RPBE//rev-vdW-DF2 run on Rh(211) with an adlayer of Cl atoms, slab cell with a surface area of 1.07 nm² (remark: the surface itself rearranges) finished: mean formation energy per adsorbate (11.2 per nm², against Cl2(g)) = -1.01 eV, mean formation energy per adsorbate (12.2 per nm², against Cl2(g)) = -0.92 eV, mean formation energy per adsorbate (13.1 per nm², against Cl2(g)) = -0.81 eV, mean formation energy per adsorbate (15.0 per nm², against Cl2(g)) = -0.55 eV
r2SCAN+rVV10//rev-vdW-DF2 run on (100) facet of δ-Ni2Si (b < a < c setting), Ni-terminated, with adsorbed NH, slab cell with a surface area of 1.05 nm² (remark: not checked against measurements) finished: mean formation energy per adsorbate (1.0 per nm², against NH3(g) and H2(g)) = 0.07 eV, mean formation energy per adsorbate (3.8 per nm², against NH3(g) and H2(g)) = 0.14 eV, mean formation energy per adsorbate (5.7 per nm², against NH3(g) and H2(g)) = 0.15 eV, mean formation energy per adsorbate (7.6 per nm², against NH3(g) and H2(g)) = 0.23 eV